First-principles data

Crystal, Space group, Case, Functional, Theoretical band gap [eV]
HfTa4W2C7, R3m, +1.5% biaxial strain in the (0001) plane, r²SCAN, 0.0
LaBiAl2O6, "P4/mmm, No. 123", -, PBEsol, 2.8
HfZrTi2O8, "I-4m2, No. 119", -, PBEsol, 3.5
Na2LiAlH6, Fm-3m, -1% uniaxial strain along [110], HSE06@PBE, 3.7